1. GaMn$_2$Nb (Fm-3m), collinear AFM, moments changing sign from one (110) plane to the next: GGA-PBEsol density ρ 8.726 g/cc, mean nearest-neighbour distance 2.564 Å
2. RuNi3 (Pm-3m): r2SCAN meta-GGA density ρ 10.20 g/cc, mean nearest-neighbour distance 2.517 Å, lattice parameter along the a axis 3.560 Å, average distance from the Ni site to its 12 nearest neighbors 2.517 Å
3. In$_3$PdIrZr$_3$ (P-6): r2SCAN meta-GGA density ρ 9.307 g/cc, mean nearest-neighbour distance 2.817 Å, lattice parameter along the a axis 7.463 Å, c lattice constant 3.391 Å, average distance from the Zr site to its 12 nearest neighbors 3.085 Å
4. Ag$_3$Pt (Pm-3m): GGA-PBEsol density ρ 13.39 g/cc, mean nearest-neighbour distance 2.833 Å, lattice parameter along the a axis 4.007 Å, average distance from the Ag site to its 12 nearest neighbors 2.833 Å
5. ScNbN2 (P-3m1): r2SCAN meta-GGA density ρ 6.270 g/cc, mean nearest-neighbour distance 2.200 Å, lattice parameter along the a axis 3.093 Å, c lattice constant 21.21 Å
6. PdCeAs$_2$ (P4/nmm): GGA-PBEsol density ρ 8.518 g/cc, mean nearest-neighbour distance 2.742 Å, lattice parameter along the a axis 3.975 Å, c lattice constant 9.781 Å, average distance from the Ce site to its 12 nearest neighbors 3.082 Å
7. Au2NiSn (P4/nmm): GGA-PBEsol density ρ 14.53 g/cc, mean nearest-neighbour distance 2.708 Å, lattice parameter along the a axis 4.046 Å, c lattice constant 7.980 Å, average distance from the Au site to the atoms in its nearest-neighbour shell 2.933 Å
8. Cr<sub>2</sub>InO<sub>6</sub>Ta (#146): r2SCAN meta-GGA density ρ 7.183 g/cc, mean nearest-neighbour distance 2.009 Å, lattice parameter along the a axis 5.201 Å, c lattice constant 14.67 Å, average distance from the Cr site to the atoms in its nearest-neighbour shell 2.134 Å
9. AuSrGe$_3$ (I4mm): GGA-PBEsol density ρ 7.854 g/cc, mean nearest-neighbour distance 2.721 Å, lattice parameter along the a axis 4.565 Å, average distance from the Au site to its 5 nearest neighbors 2.577 Å
10. Ag$_4$Cr (P-1): GGA-PBEsol density ρ 9.800 g/cc, mean nearest-neighbour distance 2.827 Å, lattice parameter along the a axis 4.005 Å, b 4.937 Å, c lattice constant 4.942 Å, average distance from the Ag site to its 12 nearest neighbors 2.852 Å
11. NaBaTiBiO6 (No. 216), (001) biaxial strain, ε = +0.5%: HSE06 hybrid DFT density ρ 6.456 g/cc, mean nearest-neighbour distance 2.150 Å, minimum distance from Ba to its nearest neighbors 2.854 Å, first-shell Ba bond distance (max.) 2.866 Å, out-of-plane strain normal to (001) -0.281 %
12. rock-salt HgO (Fm-3m), started as I4/mmm: GGA-PBEsol density ρ 12.65 g/cc, mean nearest-neighbour distance 2.423 Å, lattice parameter along the a axis 4.845 Å, minimum nearest-neighbour distance for Hg 2.423 Å [measured: HgO (Pnma): density = 11.14 g/cm³ (298 K)]
13. PdNiSrSi (P-3m1): r2SCAN meta-GGA density ρ 5.896 g/cc, mean nearest-neighbour distance 2.549 Å, lattice parameter along the a axis 4.128 Å, c lattice constant 10.72 Å, minimum nearest-neighbour distance for Pd 2.458 Å
14. HfZrMoS6 (P-31m): r2SCAN+D3(BJ) density ρ 4.966 g/cc, mean nearest-neighbour distance 2.491 Å, lattice parameter along the a axis 6.086 Å, c lattice constant 11.63 Å
15. CuMo (Pm-3m): r2SCAN meta-GGA density ρ 9.713 g/cc, mean nearest-neighbour distance 2.607 Å, lattice parameter along the a axis 3.010 Å, minimum nearest-neighbour distance for Mo 2.607 Å
16. Bi$_2$LaIn$_2$Ag (P-3m1): GGA-PBEsol density ρ 9.255 g/cc, mean nearest-neighbour distance 3.161 Å, lattice parameter along the a axis 5.221 Å, c lattice constant 6.797 Å, average distance from the In site to its 7 nearest neighbors 3.214 Å